DFT results

Sr2Au2MgO2Se2 (No. 139) by AK13 -> orientationally averaged effective hole mass (harmonic average) 0.686 m_e
SrGaAlS4 (No. 125) by PBEsol -> orientationally averaged effective hole mass (harmonic average) 0.871 m_e, GH 23.84 GPa, aggregate Young's modulus Y (VRH) 59.33 GPa, single-crystal elastic constant C11 64.02 GPa, single-crystal elastic constant C12 20.62 GPa
In5GaAlAsSb6 (No. 8) by HISS -> orientationally averaged effective hole mass (harmonic average) 0.225 m_e, mixing enthalpy with respect to Imm2 Ga6AlAsSb6 and Imm2 In6AlAsSb6 3.242 meV per atom
Cu3ScIn2O6 (No. 12) by r2SCAN (remark: doubtful: two programs disagree under PBEsol) -> orientationally averaged effective hole mass (harmonic average) 2.941 m_e